{"formula": "MgPrPt", "sg": "#189", "xc": "r2SCAN meta-GGA", "ε1 at 633 nm": -4.6, "ε2 at 633 nm": 20}
{"formula": "MgNiZn", "sg": "#107", "xc": "r2SCAN meta-GGA", "ε1 at 633 nm": -0.54, "ε2 at 633 nm": 12}
{"formula": "InRhTi", "sg": "#123", "xc": "r2SCAN meta-GGA", "ε1 at 633 nm": 7.1, "ε2 at 633 nm": 21}
{"formula": "Pt8Sb2Y", "sg": "#12", "xc": "r2SCAN meta-GGA", "ε1 at 633 nm": -2.8, "ε2 at 633 nm": 20}
{"formula": "Si2Y3Zn3", "sg": "#63", "xc": "r2SCAN meta-GGA", "ε1 at 633 nm": 1.2, "ε2 at 633 nm": 19}
{"formula": "Ca8MgPd2", "sg": "#12", "xc": "r2SCAN meta-GGA", "ε1 at 633 nm": -9.4, "ε2 at 633 nm": 6.1}
{"formula": "Ag3Ca2GaSn4", "sg": "#115", "xc": "r2SCAN meta-GGA", "ε1 at 633 nm": 0.82, "ε2 at 633 nm": 21}
{"formula": "Sr2GeN2", "sg": "P42/mbc", "xc": "r2SCAN meta-GGA", "ε1 at 633 nm": 7.1, "ε2 at 633 nm": 2.1}
{"formula": "Pt6In5B2", "sg": "P-62m", "xc": "r2SCAN meta-GGA", "ε1 at 633 nm": 3.1, "ε2 at 633 nm": 15}
{"formula": "KSbTl2", "sg": "#63", "xc": "r²SCAN+rVV10", "ε1 at 633 nm": 16, "ε2 at 633 nm": 17}
{"formula": "AuPtY", "sg": "#63", "xc": "r2SCAN meta-GGA", "ε1 at 633 nm": 4.3, "ε2 at 633 nm": 13}
{"formula": "Ag2AlCa6", "sg": "#69", "xc": "r2SCAN meta-GGA", "ε1 at 633 nm": -11, "ε2 at 633 nm": 5.8}
{"formula": "AgCaCuLa", "sg": "#216", "xc": "r2SCAN meta-GGA", "ε1 at 633 nm": 0.31, "ε2 at 633 nm": 7.3}
{"formula": "InNbRh", "sg": "#71", "xc": "r2SCAN meta-GGA", "ε1 at 633 nm": -1.8, "ε2 at 633 nm": 26}
{"formula": "Ru2TaGe", "sg": "I4/mmm", "xc": "r2SCAN meta-GGA", "ε1 at 633 nm": 23, "ε2 at 633 nm": 20}
{"formula": "Ge5La2Ru3", "sg": "#72", "xc": "r2SCAN meta-GGA", "ε1 at 633 nm": 6.8, "ε2 at 633 nm": 18}
{"formula": "Al2Si2Sr", "sg": "#194", "xc": "r2SCAN meta-GGA", "ε1 at 633 nm": 18, "ε2 at 633 nm": 7.4}
{"formula": "NO2Zr5", "sg": "#15", "xc": "r2SCAN meta-GGA", "ε1 at 633 nm": 3.5, "ε2 at 633 nm": 17}
{"formula": "Fe2GaZr2", "sg": "#127", "xc": "r2SCAN meta-GGA", "ε1 at 633 nm": 1.7, "ε2 at 633 nm": 23}
{"formula": "rhodplumsite (Pb2Rh3S2)", "xc": "r2SCAN meta-GGA", "ε1 at 633 nm": -1.2, "ε2 at 633 nm": 15}
{"formula": "Al7La3Ni4", "sg": "#12", "xc": "r2SCAN meta-GGA", "ε1 at 633 nm": -6.1, "ε2 at 633 nm": 19}
{"formula": "MgSr2Zn", "sg": "#123", "xc": "r2SCAN meta-GGA", "ε1 at 633 nm": -5.1, "ε2 at 633 nm": 12}
{"formula": "EuZn", "sg": "#221", "xc": "r2SCAN meta-GGA", "ε1 at 633 nm": -3.3, "ε2 at 633 nm": 11}
{"formula": "CaYZn", "sg": "I4mm", "xc": "r2SCAN meta-GGA", "ε1 at 633 nm": -4.5, "ε2 at 633 nm": 11}
{"formula": "TiZr", "sg": "#26", "xc": "r2SCAN meta-GGA", "ε1 at 633 nm": -1.5, "ε2 at 633 nm": 27}
{"formula": "Sc2RuIrGa4", "sg": "Amm2", "xc": "r2SCAN meta-GGA", "ε1 at 633 nm": -1.9, "ε2 at 633 nm": 14}
{"formula": "CoHf3Pd2Zn3", "sg": "#189", "xc": "r2SCAN meta-GGA", "ε1 at 633 nm": 0.97, "ε2 at 633 nm": 18}
{"formula": "Pd4PtTi", "sg": "#65", "xc": "r2SCAN meta-GGA", "ε1 at 633 nm": -6.4, "ε2 at 633 nm": 41}
{"formula": "As2SiZr6", "sg": "#189", "xc": "r2SCAN meta-GGA", "ε1 at 633 nm": -6.4, "ε2 at 633 nm": 31}
{"formula": "LaMg2Zn3", "sg": "P6/mmm", "xc": "r2SCAN meta-GGA", "ε1 at 633 nm": -14, "ε2 at 633 nm": 32}
{"formula": "Al2MgPd9", "sg": "#123", "xc": "r2SCAN meta-GGA", "ε1 at 633 nm": -4.0, "ε2 at 633 nm": 28}
{"formula": "RhAu5Zn8", "sg": "I-4", "xc": "r2SCAN meta-GGA", "ε1 at 633 nm": -22, "ε2 at 633 nm": 21}